Within PBEsol, the HfZrC₂ (11-20) surface (R-3m, #166) (thickness t = 8.2 Å) is found to have an avg. NN distance r_NN of 2.241 Å, a geometric slab thickness excluding atomic radii of 6.439 Å and a shortest interatomic distance d_min of 2.178 Å.
Within PBEsol, LaScTa₂O₈ (Cm, #8) is found to have a cell volume per atom of 13.3 Å3/atom.
Within PBE0@PBE, a 2D form of Bi₄SeTe₅ (Pm, #6) (1L nanosheet) is found to have a calculated direct band gap of 2.468 eV.
A neutral vacancy on the oxygen sublattice (next to 1 Hf and 2 Zr) in HfTiZr₂O₈ (C222, #21) (36-site supercell) was studied in PBEsol, where its avg. 1NN radial relaxation around the defect (+ outward, − inward) equals -0.013 Å and its greatest distance moved by any host atom equals 0.093 Å.